Q: What does r2SCAN with HSE06 band edges give for a substitutional Al impurity at the Sn site in ordered Sn0.5Ge0.5O2 (space group #109) (remark: further charges may be stable)?
A: The zero-phonon transition energy for electron capture by the q = 0 defect is 2.13 eV, the relaxation energy for electron capture in charge state 0 is 1.04 eV, the average vibrational quantum for electron capture by a centre of charge 0 is 64 meV, the S (Huang–Rhys, lower bound) for e⁻ capture at q = 0 is 16.2, the classical energy barrier to non-radiative electron capture by the defect in charge state 0 is 0.29 eV and the emission peak energy for radiative electron capture in charge state 0 is 1.09 eV.

Q: What does r²SCAN give for O on As's site next to O on As's site in zinc-blende GaAs (space group F-43m)?
A: The lowest energy found relative to the nearest-neighbour configuration for defects 5.67 Å apart in charge state +2 is 0.58 eV.

Q: What does r2SCAN with HSE06 band edges give for H at an interstitial site in KTP-type KGeO5P (growth conditions most conducive to defect formation)?
A: The defect formation enthalpy with the Fermi energy at midgap is 0.49 eV.

Task: estimate the r²SCAN result for the (111) surface of EuHg (space group Pm-3m) (ending in Hg over Eu and, on the other side, ending in Eu over Hg).
Answer: mean surface energy γ 0.76 J m-2 and azimuthally averaged mean surface stress (tensile > 0) 0.5 N/m

Q: What does r2SCAN with HSE06 band edges give for a N monovacancy in MgB9N (space group #166) (growth conditions most conducive to defect formation) (remark: further charges may be stable)?
A: The E_f(q = +1, E_F = E_VBM) is 0.53 eV and the E_f(q = -1, E_F = E_VBM) is 5.38 eV.

Task: estimate the r²SCAN result for Hf on In's site next to Mg on In's site in bixbyite In2O3 (space group Ia-3).
Answer: ε(+/0) − E_v -0.06 eV

Task: estimate the r2SCAN+rVV10 with HSE06 band edges result for a substitutional La impurity at the W site in 2H-WSe2 (growth conditions most conducive to defect formation) (remark: further charges may be stable).
Answer: E_f(q = 0, E_F = E_VBM) 5.21 eV, E_f(q = -1, E_F = E_VBM) 5.64 eV and E_f(q = -2, E_F = E_VBM) 6.47 eV

Task: estimate the r²SCAN result for the (1 0 0) facet of WYB4 (space group #55) (top layer B (out of YWB), then B, YW (out of YWB), B, B, B, B, YWB, B, B, YWB and B).
Answer: mean of the two principal surface stresses (tension positive) 1.2 N/m

Q: What does r2SCAN with HSE06 band edges give for a substitutional W impurity at the Ta site in Nb7TaLi8O24 (space group #146) (remark: further charges may be stable)?
A: The ε(+/0) − E_v is 4.21 eV and the E_c − ε(+/0) is 0.83 eV.

Q: What does HSE give for N on Se's site in Ta2Pd3Se8 (space group Pbam) (site 4g at 0.03 0.84 0)?
A: The ε(+/-) − E_v is 0.46 eV and the E_c − ε(+/-) is 0.77 eV.

Task: estimate the r2SCAN with HSE06 band edges result for Ga on the N site in GaCa6N5 (space group #193) (6g site at (0.7, 0, 0.25)) (remark: further charges may be stable).
Answer: unpaired-spin count for q = +4 0.00, unpaired-spin count for q = +3 1 and unpaired-spin count for q = +2 0.00

Task: estimate the r²SCAN result for the (11-20) surface of Sn3(PO4)F3 (space group R3) (ending in F over Sn, from the bulk band edges).
Answer: electron affinity 2.23 eV